Simulation summary

Crystal  Symmetry  System  Method  Remark  Result
the aqueous equilibrium [Co(H2O)6]³⁺ + C5H7O2⁻ ⇌ [Co(C5H7O2)(H2O)4]²⁺ + 2 H2O  -  ligand, in any protonation state: acetylacetonate  PBE0-D3(BJ)/SMD//B3LYP-D4 with no outer waters  the same calculation in ωB97M-V/SMD missed its lab check; the method's mean absolute error on like measurements is 10.0 log units  log₁₀ K$_{bind}$ (25 °C) 32.2
interstitial Mo in amorphous Ga$_{2}$O$_{3}$  -  charge +5, Fermi level at mid-gap, mean over cells' lowest sites  PBEsol on r2SCAN geometries  not checked against measurements; a learned potential made the glass; charge or spin leaves the guest in some cells; this method may prefer other sites  solution energy with respect to elemental bulk Mo -2.99 eV; solution energy (atomic Mo reference) -10.10 eV
indium zinc oxide (amorphous, 1 In per 5 Zn)  -  Zn atom (bonded to 4 O; 3.59 Å from the defect) (the lower in coupling of 2 such) at an O vacancy (charge +2; the missing O was bonded to 1 In and 3 Zn; nearest metals Zn at 2.4 Å, Zn at 2.5 Å, Zn at 2.7 Å, Zn at 3.1 Å and In at 3.1 Å)  LAK on r2SCAN geometries  such values missed their lab check; a learned potential made the glass; includes a lasting rearrangement of the glass  C_Q(⁶⁷Zn) 13.6 MHz
magnesium cluster containing 2 atoms, supported on titanium(0001)  -  lowest flat-lying form  PBEsol  the program warned about an electronic state; the slab's magnetism may be an artefact  d$_{min}$(Mg-Mg) in the cluster 3.58 angstrom; distance to the nearest surface Ti atom 2.65 angstrom; net Hirshfeld spin moment of the cluster 0.0 μB; adhesion energy of the cluster to the support, without cluster relaxation energy (positive = attractive) 4.12 eV
GaAs  -  Ni$_{\mathrm{i}}$ diffusion, path: the lowest for long-range travel, charge 0  HSE06  -  E$_{mig}$ 0.44 eV
Ir at the Cu(111)/Ru(0001) coincidence interface  -  substituting on the most compressed Cu site, one solute atom per 0.72 nm², matched at 13:12 surface cells, rotated by 16.1°, Ru strained by -2.7% and -2.7%  r2SCAN  not checked against measurements; an idealized interface, with no sites tried inside the Ru  E$_{seg}$ relative to a substitutional site in bulk Cu (negative if bound) 0.13 eV
H-terminated Ge(001)-(2×1)  -  reaction SiHCl3(g) + H* → SiHCl2* + HCl(g) (exchange with a surface group; the two bonds swap partners) at a surface Ge atom, 2.56 nm² cell  ωB97M-V//r2SCAN+rVV10  not checked against measurements  energy of adsorption before reaction, with negative values for bound states -0.42 eV; energy of reaction between isolated reactants and isolated products 0.39 eV; ΔE$_{rxn}$ from the separated reactants to the adsorbed products, prior to desorption 0.15 eV; ΔE$_{des}$ of the gaseous product 0.24 eV
3C-SiC  F-43m  W on Si's site, 3C polytype, charge +1, spin 1/2, about D2d symmetry, nucleus: C with 4 Si at 1.88 to 1.89 Å, 3.63 Å from the atom with the most spin, mean of 4 alike  DD-PBE0 on HSE06 geometries  -  ¹³C isotropic hyperfine parameter a$_{iso}$ -0.79 MHz; anisotropic ¹³C HFC A$_{aniso}$ (A∥ = A$_{iso}$ + 2A_aniso) 0.25 MHz; integrated spin magnetization in the atom's Voronoi volume 0.000 electrons
amorphous SiO$_{2}$ with a surface F coverage of 4.1 nm⁻²  -  etch step (*O)SiF3 + NF3(g) → *ONF2 + SiF4(g) (NF3 breaking the last Si-O back bond; once the site has reacted with 1 HF), at the Si that starts bonded to F at 1.56, F at 1.57, F at 1.57 and O at 1.61 Å, whose 1.61 Å bond breaks, 1.45 nm² cell  HSE06-D3(BJ)//r2SCAN+rVV10 with a CCSD(T) cluster correction  not checked against measurements; a better way to the gas may need less; one patch of a glass that a learned potential made; one site of one small amorphous model; the surface is metastable, as it has a lower form  E$_{des}$ of the gaseous product 0.29 eV
slab model of the antipolar orthorhombic Pbca HfO$_{2}$ (100) surface (free-standing, 6 cation layers)  -  indexed on a 10.0 × 5.2 × 5.0 Å cell, with 2 × (O replaced by NH) on each face per 26 Å² cell  PBEsol on r2SCAN+rVV10 geometries  not checked against measurements; the bare film is only metastable  ΔE per O → NH substitution vs. the bare slab (NH$_{3}$ in, H$_{2}$O out, negative if favorable) 0.765 eV
the reaction NiCl2* → NiCl* + Cl* on Ni-terminated δ-Ni2Si(100) (axes b < a < c) precovered with 7.6 CH3 per nm²  -  1.05 nm² cell  rev-vdW-DF2  this method puts whole depositions too far uphill; the surface itself rearranges; the layer rearranges into a higher form than its reference, and a lower one may exist; the search may have missed a lower arrangement of the layer  reaction energy with each species adsorbed separately -0.46 eV
Aurivillius-phase Ta$_{2}$Bi$_{2}$SrO$_{9}$  Cmc2$_{1}$, orthorhombic  point defect Sn$_{\mathrm{Ta}}$  r2SCAN with HSE06 band edges  this method missed its lab check  most positive stable charge state 1 e; lowest thermodynamically stable charge state -1 e